Computed values

We ran HSE06 on r2SCAN geometries on an O atom (bonded to 3 Ga; 2.94 Å from the defect) at interstitial H (charge -1; as a hydroxyl; nearest metals Ga at 2.4 Å, Ga at 2.5 Å, Ga at 2.5 Å, Ga at 2.7 Å and Ga at 2.8 Å) in amorphous indium gallium oxide with an atomic In:Ga ratio of 1:5 (remark: such values missed their lab check; a learned potential made the glass; metals trap two of the electrons, and in HSE06 such forms are almost never as stable as charge +1) and found that its electric quadrupole coupling constant C_Q of the O-17 nucleus is 5.44 MHz. When a C atom (bonded to 3 H and C; C-C 1.53 Å) of intact adsorbed GaEt3 on bare β-Si3N4(0001) (coverage 0.67 per nm²) is calculated with PBEsol ΔSCF on r2SCAN+rVV10 geometries (remark: its lab check passed, but had no case like this; the surface is metastable, as it has a lower form; partly dissociated, with a bond stretched by over 18%; at best metastable, as a reacted form is lower), the binding energy Eb of the carbon 1s level with respect to the vacuum level of the surface without adsorbates (calibrated to one measured line) is 290.69 eV. We ran LC-ωPBE-D3(BJ)/SMD//B3LYP-D4 on the aqueous cleavage of the Si-O bond of Si(OH)3-OGe(OH)3 (a cluster model of SiGe's oxide) by OH⁻ with N(CH3)4⁺ (associative mechanism, 3 additional explicit waters, preformed etchant complex at 1 mol/L) (remark: this method missed its lab check) and found that its Gibbs free energy of the reactant complex relative to the separated reactants at 25 °C is -21.7 kJ mol⁻¹, its activation free energy ΔG‡ from the isolated reactants to TS1 at 25 °C (H transfer with formation of the Si-O bond) is 20.6 kJ mol⁻¹, its G_rel of the intermediate (adduct, 25 °C, separated reactants as reference) is -2.3 kJ mol⁻¹, its Gibbs free energy of TS2 (Si–O bond cleavage) relative to the separated reactants at 25 °C is 15.4 kJ mol⁻¹ and its Gibbs energy ΔG of the post-reactive complex relative to the reactants at infinite separation (25 °C) is -10.2 kJ mol⁻¹. When an In atom (with a share of the trapped electrons; neighbours O at 2.17 and 2.18 Å; nearest metal In at 3.08 Å; 2.49 Å from the defect) at an O vacancy holding one H (charge -1; as H on metal; the missing O was bonded to 2 In and 1 Ga; nearest metals Ga at 1.6 Å, In at 2.4 Å, In at 2.5 Å, Ga at 3.2 Å and Ga at 3.4 Å) in amorphous In-Ga oxide (In:Ga = 1:2) is calculated with r2SCAN meta-GGA (remark: not checked against measurements; a learned potential made the glass; metals trap two of the electrons, and in HSE06 such forms are almost never as stable as charge +1; includes a lasting rearrangement of the glass; without the cell's charged background, about 0.2 eV higher per unit of positive charge; with the core hole its sign may differ), the initial-state In 1s binding energy relative to the average for indium in the defect-free film is 0.23 eV and the initial-state contribution to the In 1s binding energy shift, referenced to the same atom with no defect present is 0.27 eV. We ran RPBE on rescaled r2SCAN geometries on the oxygen interstitial in hafnium diboride (P6/mmm) (preferred site, O with 1 B nearest neighbors, H2O as O source and H2 as by-product) (remark: not checked against measurements) and found that its solution energy E_sol excluding zero-point energy is 4.65 eV and its solution energy including r2SCAN zero-point energy is 4.49 eV. When the band of the antisymmetric C-H stretch of CH3 bonded to Si (3 modes per cell) at the reacting site after the step SiMe2(NMe2)2 → SiMe2(NMe2)* + NMe2* on bare monoclinic HfO2(-111) (1.3 nm² cell) is calculated with rev-vdW-DF2 (remark: the product may have lower forms), the average length of the stretching bonds is 1.102 Å. We ran rev-vdW-DF2 on the band of the rock of CH3 bonded to N (mixed with the antisymmetric N-C stretch of CH3 bonded to N; the 4th highest in wavenumber of 4 such; 4 modes per cell) at the reacting site after the step O-H* + SiMe2(NMe2)2 → O-SiMe(NMe2)2* + CH4 on (101) surface of α-cristobalite SiO2 with 4.9 Q³ silanols/nm² (1.6 nm² per periodic cell) (remark: not checked against measurements; the product may have lower forms) and found that its integrated IR absorption intensity per cell, polarised along the surface normal is 210 km/mol. We ran LAK on r2SCAN geometries on an O atom (bonded to 3 In at 2.14 to 2.17 Å) in amorphous In2O3 (defect-free, quenched sample 5) (remark: such values missed their lab check; a learned potential made the glass; the sign means little, as η is near 1) and found that its electric quadrupole coupling constant C_Q of the O-17 nucleus is -4.39 MHz. We ran rev-vdW-DF2 on r2SCAN+rVV10 geometries on 1T-ZrS2 monolayer, free-standing, with adjacent upper-face and lower-face S vacancies at minimum separation and one Re atom (remark: not checked against measurements; the empty opening is metastable) and found that its permeation barrier across the sheet, referenced to the landing site is 1.11 eV. When the palladium interstitial in Al4 As1 Sb3 (P-43m) (chemically ordered alloy) is calculated with DD-RSH-CAM (remark: a lower state may be missing; this method missed its lab check), the max. stable charge state q is 1 e and the minimum stable charge q_min is 0.00 e. When an O atom (bonded to H and C, and to La of the surface; accepting 2 H bonds from O, donating an H bond to O) of intact adsorbed iPrOH on hydroxyl-terminated hexagonal La2O3(0001) with a surface OH density of 10.0 nm⁻² (at a coverage of 0.83/nm²) is calculated with r2SCAN on r2SCAN+rVV10 geometries (remark: one of several forms of this termination; the surface is metastable, as it has a lower form), the ground-state Bader charge of O is -1.28 e. We ran r2SCAN+rVV10 on the reaction PH3(g) + Cl* → PH2* + HCl(g) (exchange with a surface group; the two bonds swap partners) at a surface Ge atom on Cl-terminated Ge(110) (in-plane supercell area 1.36 nm²) (remark: not checked against measurements; includes the strain of a crowded layer) and found that its adsorption energy of the reactant before it reacts (negative values mean binding) is -0.21 eV, its overall reaction energy, from separated reactants to separated products is 0.05 eV, its reaction energy ΔE, separated reactants → adsorbed products (before desorption) is -0.15 eV and its product desorption energy is 0.20 eV. When the oxygen-cadmium pair (O_P–Cd_Ga) in cubic gallium(III) phosphide (charge -1, spin 1/2, about C3v symmetry, nucleus: O with 3 Ga at 2.05 Å and 1 Cd at 2.43 Å, part of the defect, 2.05 Å from the atom with the most spin) is calculated with PBEsol on HSE06 geometries (remark: this charge is never the stable one; probably depends on the cell's size), the isotropic part of the ¹⁷O hyperfine tensor is -349 MHz, the anisotropic ¹⁷O hyperfine coupling constant b (A∥ = a + 2b) is -0.62 MHz, the quadrupolar coupling constant χ of oxygen-17 is 3.42 MHz and the spin density integrated over the atom's Voronoi cell is 0.085 electrons. We ran RPBE//r2SCAN+rVV10 on the reaction H2S(g) → S(surface) + H2(g) on niobium (110) surface, bare before adsorption, with 13.0 × 10¹⁴ S atoms/cm² adsorbed (0.92 nm² slab cell) (remark: r2SCAN+rVV10 missed its lab check; a rebuilt layer, which a real surface needn't reach) and found that its cumulative average reaction energy up to this coverage, starting from zero is -1.99 eV. We ran DFT (PBEsol) on randomly placed I atoms on Al sites in Al (Fm-3m) (5.8 per 100 lattice sites) (remark: the lattice partly rebuilt itself on relaxing; a cell changed shape, which a film might not allow) and found that its r.m.s. atomic displacement √⟨u²⟩ relative to the lattice sites is 0.93 Å and its largest principal lattice strain in any cell vs. the perfect crystal at the same volume (±2 points) is 12.1 %. We ran RPBE//rev-vdW-DF2 on O2 adsorbed on Rh(111) with a precoverage of 3.0 PF3 nm⁻² (slab cell with a surface area of 1.01 nm²) (remark: the same calculation in rev-vdW-DF2 missed its lab check on clean surfaces; an adsorbed state may be short-lived) and found that its change in adsorption energy relative to the clean surface (positive = weaker binding) is 0.10 eV. When a surface Ir atom (bonded to 9 Ir, and to Si of the adsorbate; 0.1 Å above the adsorbate-free surface's top heavy atom; one of 2 alike) beside intact adsorbed SiCl2 on bare Ir(111) (coverage 0.98 per nm²) is calculated with RPBE ΔSCF on r2SCAN+rVV10 geometries (remark: its lab check passed, but had no case like this; at best metastable, as a reacted form is lower), the EB(Ir 4f7/2) (EF = 0, calibrated to one experimental line) is 60.44 eV and the ΔEB(Ir 4f7/2) relative to the substrate line is -0.37 eV. When Ta on Hf's site next to a vacancy of O in HfZrO4 (Pc) (polar orthorhombic phase, Hf and Zr in alternate (001) planes, charge +3, on the O site with 2 Hf at 2.13 to 2.25 Å and 2 Zr at 2.13 to 2.26 Å) is calculated with r2SCAN meta-GGA (remark: such values missed their lab check), the initial-state O 1s core-level binding energy shift relative to the pristine crystal for an atom 3.1 Å from the defect center (higher value of 2 inequivalent site types at that distance) is 1.03 eV, the initial-state ΔBE(O 1s) vs. defect-free crystal (single atom at r = 3.4 Å from defect center) is 0.43 eV, the initial-state ΔBE(O 1s) vs. defect-free crystal (single atom at r = 3.5 Å from defect center) is 0.57 eV, the initial-state ΔBE(O 1s) vs. defect-free crystal (single atom at r = 4.1 Å from defect center) is 0.64 eV, the initial-state ΔBE(O 1s) vs. defect-free crystal (single atom at r = 4.2 Å from defect center) is 0.37 eV and the initial-state ΔBE(O 1s) vs. defect-free crystal (single atom at r = 5.0 Å from defect center) is 0.67 eV. We ran PW6B95-D3(BJ)//ωB97X-D3(BJ) on the reactant complex of the gas-phase ligand exchange RhCl(PF3)2 + SiH2I2 → RhI(PF3)2 + SiH2ClI (singlet) (remark: not checked against measurements) and found that its relative enthalpy at 298 K (vs. separated reactants) is -92.8 kJ mol⁻¹. When a boron dopant on a beryllium site in alpha-beryllia (total spin moment of 1 μB in the -2 charge state and 0 μB in the -3 charge state, with a metastable structure in the -3 charge state) is calculated with DD-r2SCAN (remark: it has rearranged away from the named sites; one charge is never the lowest (negative U)), the total mass-weighted distortion ΔQ (-2/-3) is 3.49 amu^½ Å and the ΔR_max between charge states -2 and -3 is 0.43 Å. When an In atom (bonded to 6 O at 2.08 to 2.37 Å) in amorphous In-Ga-Zn oxide (In:Ga:Zn = 2:3:1) (defect-free, quenched sample 6) is calculated with LAK on r2SCAN geometries (remark: such values missed their lab check, which had only other elements; a learned potential made the glass), the indium-115 quadrupolar coupling C_Q is -179 MHz. We ran harmonic transition-state theory on optB88-vdW//rev-vdW-DF2 on H2* → 2 H* on CO-precovered Mo(110) (12.5 CO/nm²) (slab cell with a surface area of 1.12 nm²) (remark: the same calculation in rev-vdW-DF2 missed its lab check on clean surfaces' barriers; getting through the layer probably has a higher barrier) and found that its log10 kb (s⁻¹ per site, unit coverages) at 300 °C is 0.0. When vapor-phase SiHCl insertion into a bond of WOCl4 producing WO(SiHCl2)Cl3 is calculated with ωB97M-V//ωB97X-D3(BJ) (remark: this method missed its lab check on transition metals' reaction enthalpies), the enthalpy of reaction at 298 K is -217.8 kJ mol⁻¹, the ΔGr at 1 bar and 100 °C is -157.3 kJ mol⁻¹, the ΔGr at 1 bar and 200 °C is -140.3 kJ mol⁻¹, the ΔGr at 1 bar and 300 °C is -123.4 kJ mol⁻¹ and the ΔGr at 1 bar and 400 °C is -106.5 kJ mol⁻¹. We ran PBEsol ΔSCF on r2SCAN+rVV10 geometries on a Cl atom (bonded to Si; one of 2 alike) of intact adsorbed SiCl2 on Si(100)-2×1 surface saturated with H–Si–Si–OH dimers, all oriented the same way within a row (at a coverage of 0.85/nm²) (remark: not checked against measurements; the surface is metastable, as it has a lower form; at best metastable, as a reacted form is lower) and found that its Cl 2p3/2 core-electron binding energy shift (ΔCEBE) relative to Cl bound to Si in an isolated SiCl2 molecule is -2.89 eV. We ran r2SCAN+rVV10 on a C atom (in CO; bonded to O, and to 2 Pt of the surface) of the adsorbed product of the step CoCp(CO)2 → Co(C5H5)(CO)* + CO* on bare Pt(111) surface (at a coverage of 0.94/nm²) (remark: not fully relaxed in its magnetic state; the product may have lower forms) and found that its carbon–oxygen bond length is 1.17 Å, its shortest adsorbate–surface C–Pt distance is 1.97 Å, its maximum bond length r_max(C–Pt_surf) is 2.02 Å and its vertical distance above the highest heavy atom of the adsorbate-free surface is 1.6 Å. When B on Ga's site next to Ga on As's site in zinc-blende GaAs (F-43m) (charge +1, spin 1/2, about Cs symmetry, nucleus: As with 1 B at 2.14 Å and 3 Ga at 2.47 to 2.49 Å, 3.47 Å from the atom with the most spin, mean of 2 alike) is calculated with PBEsol on HSE06 geometries (remark: probably depends on the cell's size; the isotropic part lacks core polarization; in a test radical the isotropic part was over 25% off the all-electron value), the ⁷⁵As isotropic hfcc is 17.2 MHz and the axial hyperfine interaction parameter b for ⁷⁵As (where A∥ = a + 2b) is 4.03 MHz. When Sr on Mg's site in MgZnSe2 (P-4m2) (an ordered alloy, with the pure elements as reservoirs) is calculated with HSE06 hybrid DFT (remark: not checked against measurements), the defect formation enthalpy with the Fermi energy at midgap is -0.17 eV, the favoured charge state with the Fermi energy at the middle of the band gap is 0.00 e and the defect formation energy at the valence band maximum (q = 0) is -0.17 eV. We ran PBEsol ΔSCF on r2SCAN+rVV10 geometries on a surface Zn atom (bonded to 4 O; 2.5 Å below the adsorbate-free surface's top heavy atom; one of 2 alike) beside the adsorbed product of the step O-InCl2* + H2O → O-InCl(OH)* + HCl (earlier: InCl3 monomer binds at O-H and loses Cl as HCl) on amorphous InGaZnO4 with 6.9 OH per nm² (coverage 0.86 per nm²) (remark: its lab check passed, but had no case like this; one small patch, and a learned potential made the glass; the surface is metastable, as it has a lower form; the product may have lower forms) and found that its ΔEB(Zn 2p3/2) relative to the substrate line is -0.12 eV. We ran r2SCAN meta-GGA on a beryllium telluride(100) slab (F-43m) (relaxed 1×1 slab with Be and Te terminations, thickness 19.8 Å, interlayer spacing at the cut 1.42 Å, Be-terminated face, Be at a depth of 0.57 Å from the outermost atom) (remark: the clean faces are a reconstruction, which may need heat to form; may depend on the slab's thickness) and found that its outward relaxation relative to the bulk-terminated position is -1.76 Å, its in-plane displacement from the bulk position is 1.39 Å, its QTAIM atomic charge is 1.21 e and its d_min(Be-Be) is 2.327 Å. We ran r2SCAN meta-GGA on a scandium dopant on a hafnium site in hafnium monocarbide (Fm-3m) and found that its q_Bader(Sc) is 1.73 e, its magnetic moment on the Sc atom is 0 Bohr magnetons, its defect relaxation volume is 0.2 Å^3 and its closest Sc-C contact is 2.34 Å. We ran B3LYP-D4/C-PCM with no outer waters on [CrO3(C2H4O2)] in water (tetrahedral, singlet, ligand bound by 1 carboxyl O, protonated at carboxyl O; ligand, in any protonation state: acetate) and found that its bond distance between the chromium centre and the carboxyl O donor atom is 1.901 Å, its shortest Cr–O_oxo bond distance is 1.587 Å and its maximum Cr=O distance is 1.599 Å. When an O atom (neighbours Ga at 1.89 Å (which has 5 O), Zn at 2.07 Å (4 O), In at 2.13 Å (5 O); 2.5 Å from the defect) at interstitial H (charge -1; as H on metal; nearest metals In at 1.8 Å, Ga at 1.9 Å, Zn at 2.5 Å, Zn at 3.2 Å and In at 3.3 Å) in amorphous indium gallium zinc oxide with an atomic ratio of In:Ga:Zn = 2:1:3 is calculated with r2SCAN meta-GGA (remark: such values missed their lab check; a learned potential made the glass; usually not the lowest form at this charge; includes a lasting rearrangement of the glass), the electric quadrupole coupling constant C_Q of the O-17 nucleus is 5.16 MHz and the quadrupole asymmetry parameter η is 0.65.